DFT results

## C1 N2 Ta3 (Amm2), +1.5% biaxial strain in (010), no Poisson relaxation
GGA-PBE results
theoretical energy band gap: 0.00 eV

## H1 Li1 O1 (P4/nmm), (001) biaxial strain, ε = -2%
rev-vdW-DF2 results
remark: doubtful: the differences between the cells may be largely numerical noise or rounding
electron effective mass: 0.68 mₑ

## HfVSe2Te2, sheet, on the lattice of HfTaSe2Te2
GGA-PBEsol results
average nearest-neighbor distance: 2.607 Å
thickness between the outermost atoms: 3.375 Å
mean bond length between the V site and its 6 nearest neighbours: 2.632 Å

## D03 Fe3Ga (Fm-3m)
GGA-PBEsol results
net magnetic moment μ: 1.48 μB/atom

## C2 Cl1 Sc3 (P-3m1)
GGA-PBEsol results
formation energy: -1.07 eV atom⁻¹

## PdNb2S3Se3 (Cm), +1.6% uniaxial strain along [010]
PBE+D3(BJ) results
electronic DOS in a window of about ±0.2 eV centered on the Fermi energy: 0.168 states/eV per atom
strain-induced change in total energy: 2.257 meV per atom
uniaxial tensile stress (negative in compression): 2.506 GPa

## Ni3 Sb1 (Pm-3m)
r²SCAN results
electronic DOS in a window of about ±0.2 eV centered on the Fermi energy: 0.844 states/eV per atom
mean Fermi speed: 2.792 10⁵ m/s

## H1 Se1 Y1 (P-6m2), -1.2% [11-20] uniaxial strain
r2SCAN+rVV10 results
strain-induced change in total energy: 1.292 meV per atom
uniaxial tensile stress (negative in compression): -2.050 GPa

## B2 N1 P1 (R3m), (0001) biaxial strain, ε = +2%
GGA-PBE results
remark: without LO-TO splitting
top zone-centre optical mode: 962 cm⁻¹

## Br1 Cu2 I1 (Pmc21), keeping the Cu2ClI lattice
GGA-PBE results
B0: 58 GPa

## B2 RuZr (Pm-3m)
PBE+SOC results
electronic DOS in a window of about ±0.2 eV centered on the Fermi energy: 0.301 states/eV per atom
mean Fermi speed: 6.388 10⁵ m/s

## Al2 La1 O6 Y1 (P-3m1)
revTPSS results
remark: doubtful: it includes the strain energy of another functional's geometry
formation energy: -3.17 eV atom⁻¹

## Pt7 Si8 Zr1 (Pm)
MACE-MPA-0 (machine-learned potential) results
Hill shear modulus: 50.94 GPa
aggregate Young's modulus Y (VRH): 139.1 GPa
ν (Hill average): 0.365
polycrystalline P-wave velocity: 4.653 km s⁻¹
isotropic aggregate VS: 2.144 km s⁻¹
elastic-constant Debye temperature TD: 286.9 K

## CdZn5S5Se (P3m1), -2% biaxial strain in the (11-20) plane
GGA-PBE results
theoretical energy band gap: 1.24 eV

## Mg2 S3 Te1 Zn2 (P3m1)
GGA-PBE results
mass density: 3.497 g/cm^3
average nearest-neighbor distance: 2.454 Å
lattice parameter a: 4.056 Å
unit-cell edge length c: 13.44 Å
mean bond length between the Mg site and its 4 nearest neighbours: 2.548 Å

## Ac2ZnGe (Fm-3m)
PET-OMat-S (machine-learned potential) results
remark: without LO-TO splitting
top zone-centre optical mode: 118 cm⁻¹